First-principles data

[r²SCAN with spin-orbit coupling] Cu2ZnSiTeSe3 (Cm): r2SCAN spin splitting at the conduction band minimum = 4 meV, coefficient of the k-linear term in the conduction-band-edge spin splitting calculated with r2SCAN = 0.39 eV Å, Rashba-like share of the spin pattern at the bottom of the conduction band (r2SCAN meta-GGA) = 89 %, uniaxial spin fraction at the CB edge (r2SCAN) = 78 %, r²SCAN-calculated overall uniaxial share of spin polarisation at the conduction band edge = 78 %, valence-band-edge valley splitting calculated with r²SCAN = 0.000 meV